DFT (PBE) predicts that CuLiMn2O4 (space group P-1, #2) (-2.4% biaxial strain in the (001) plane) has a lattice constant a of 3.157 Å, a lattice constant b of 5.108 Å, a lattice constant c of 5.832 Å, a density of 4.410 g/cm³, a mean distance to the nearest neighbour of 1.846 Å and a shortest distance from Cu to its first shell of neighbours of 1.822 Å.